Calculated properties

An In atom (neighbours O at 2.02, 2.05, 2.09 and 2.12 Å; nearest metal Zn at 3.06 Å; 2.63 Å from the defect) at an O vacancy (charge +2; the missing O was bonded to 1 In, 1 Ga and 2 Zn; nearest metals Zn at 2.6 Å, In at 2.6 Å, Ga at 2.7 Å, Zn at 2.8 Å and Ga at 3.2 Å) in amorphous indium gallium zinc oxide with an atomic ratio of In:Ga:Zn = 1:1:4 was studied in r2SCAN ΔSCF (remark: not checked against measurements; a learned potential made the glass; without the cell's charged background, about 0.2 eV higher per unit of positive charge), where its In 3d XPS binding energy shift vs. the mean over In atoms in the defect-free film equals 0.60 eV.

An In atom (bonded to 5 O at 1.96 to 2.47 Å; 5.2 Å from the defect's centre; 0.3 Å into the amorphous SiO2 from the interface) at an O vacancy with added N (charge +5; 0.9 Å into the amorphous InGaZnO4 from the interface) in a stack of amorphous SiO2 film on amorphous InGaZnO4 was studied in HSE06 ΔSCF (remark: atoms' shifts narrowly missed their lab check; one small model of the interface; includes a wider rearrangement of the stack; an unsure alignment; atoms move off their sites), where its In 3d binding energy shift with respect to the same atom without the defect equals 1.44 eV.